amorphous InGaZnO4 of low density (5.53 g/cm³), O atom (neighbours Ga at 1.83 Å (which has 4 O), Ga at 1.87 Å (3 O), Zn at 1.90 Å (4 O); 3.48 Å from the defect) at an O vacancy (charge 0; the missing O was bonded to 3 In and 1 Ga; nearest metals In at 1.5 Å, Ga at 1.8 Å, In at 2.6 Å, In at 2.7 Å and Ga at 3.2 Å)
functional: LAK ΔSCF on r²SCAN geometries
remark: not checked against measurements; a learned potential made the glass; includes a lasting rearrangement of the glass
E_B(O 1s) − ⟨E_B(O 1s, defect-free film)⟩: 0.00 eV

monoclinic HfO2(010) between TiN(001) electrodes with 3.7 more O per nm², O atom (bonded to 1 Ti at 1.81 Å and 1 Hf at 1.97 Å with an angle of 122°; 2.5 Å from the defect's centre; 1.9 Å into the monoclinic HfO2(010) from the electrode's outer plane) at interstitial F (2.6 Å into the monoclinic HfO2(010) from the electrode's outer plane) in a stack
functional: PBEsol ΔSCF on r²SCAN geometries
remark: atoms' shifts narrowly missed their lab check; one small model of the interface; includes a wider rearrangement of the stack
O 1s chemical shift relative to the same atom in the absence of the defect: -0.55 eV
ΔE_B^initial(O 1s) vs. the same atom without the defect: -0.31 eV
core-hole screening contribution to the O 1s shift with respect to the same atom in the absence of the defect: -0.24 eV